Simulation summary

Na6H5Cl (C2/m, monoclinic) by r2SCAN => energy separation between the two highest valence bands 0.07 eV
Cs2TiIBr5 (I4mm, tetragonal) by r2SCAN+rVV10 => energy separation between the two highest valence bands 0.00 eV
KSr2ScCl8 (P2/m, monoclinic) by r2SCAN+rVV10 => energy separation between the two highest valence bands 0.18 eV
C26H20N6 (P-1, triclinic) by r2SCAN+rVV10 => energy separation between the two highest valence bands 1.03 eV
double perovskite Cs2KBiF6 by r2SCAN => energy separation between the two highest valence bands 2.06 eV
C10H18 (P21/c, monoclinic) by r2SCAN+rVV10 => energy separation between the two highest valence bands 0.00 eV
CsTmS2 (R-3m, rhombohedral) by r2SCAN+rVV10 => energy separation between the two highest valence bands 0.00 eV
C5H4ClNO3S (P21/c, monoclinic) by r2SCAN+rVV10 => energy separation between the two highest valence bands 0.00 eV